First-principles data

- Na3CuTa4O12 (P42/nmc), (211) surface: r²SCAN (remark: perhaps lowered by a distortion) surface energy 1.35 J/m²
- GaNiHf₆Sb (112̄1) surface (P6̄), no spin: r²SCAN surface energy 1.87 J/m²
- SnZnTl₂O₆ (111) surface (Ibca): r²SCAN surface energy 0.78 J/m²
- Ga₂ZnGeP₄ (110) surface (I4̄2m): r²SCAN surface energy 0.91 J/m²
- Hf₃ScN₄ (100) surface (Pm3̄m): r²SCAN surface energy 1.62 J/m²
- MnFe5RhPt (P4mm), (001) surface: r²SCAN surface energy 1.96 J/m²
- Hf₂SiB (001) surface (I4₁md): r²SCAN surface energy 2.53 J/m²
- CuBaSi₂BS₇ (0001) surface (P3₁): r²SCAN (remark: perhaps lowered by a distortion) surface energy 0.51 J/m²
- Be₃Ru₄Si (001) surface (P4/mmm): r²SCAN surface energy 2.46 J/m²
- Pd3P (Pnma), (031) surface: r²SCAN surface energy 1.28 J/m²
- Tc₄N (111̄) surface (P2/m): r²SCAN surface energy 2.23 J/m²
- Ta₃P (001) surface (I4̄): r²SCAN (remark: perhaps lowered by a distortion) surface energy 2.55 J/m²
- Ga₄Hf₈N (100) surface (P4/mmm): r²SCAN surface energy 1.72 J/m²
- ordered IrGa₀.₅Al₀.₅ (102) surface (P4/mmm): GGA-PBEsol surface energy 1.60 J/m²
- Be₂Ni₄HfSi₂ (103) surface (P4/mmm), no spin: r²SCAN surface energy 2.22 J/m²
- PtIr₂Er (221) surface (P4/mmm): GGA-PBEsol surface energy 2.02 J/m²
- SiO2 (P61), (11-22) surface: r²SCAN (remark: perhaps lowered by a distortion) surface energy 1.54 J/m²; vs measured: SiO2 (amorphous): mean surface energy = 0.259 J/m² (296 K, heat of solution)
- Lu2Hf4Ga3N3 (Cmcm), (110) surface: r²SCAN surface energy 1.82 J/m²
- In4GaN5 (P21), (10-3) surface: r²SCAN surface energy 1.49 J/m²
- L10 CoNi (P4/mmm), (201) surface: r²SCAN surface energy 2.53 J/m²
- SnZrHf₆O₁₆ (001) surface (P4̄2m): r²SCAN surface energy 1.65 J/m²
- FeMnB₂ (001) surface (I4₁md): r²SCAN surface energy 2.53 J/m²
- GaRu₂Lu (110) surface (Fm3̄m): r²SCAN surface energy 1.60 J/m²
- Rh₄ScSi₂ (001) surface (Pnma): r²SCAN surface energy 2.02 J/m²
- GaW₂Zr₃C₄ (213̄0) surface (P6₃/mmc): r²SCAN surface energy 2.39 J/m²
- W₂Ta₃SiB₂ (211) surface (I4cm): r²SCAN surface energy 3.17 J/m²
- B2 RhY (111) surface: r²SCAN surface energy 1.52 J/m²
- Sn₃Zn₄Hg₄PbO₁₆ (101) surface (P2): r²SCAN surface energy 1.00 J/m²
- Hf6PtAlSb (P-6), (12-31) surface: r²SCAN surface energy 1.98 J/m²
- AlBeCuSi₂S₇ (0001) surface (P6₁): r²SCAN (remark: may be polar) surface energy 0.56 J/m²
- Sc₃P (041) surface (Cmcm): GGA-PBEsol surface energy 1.45 J/m²
- V₅B₆ (151) surface (Cmmm): r²SCAN surface energy 3.49 J/m²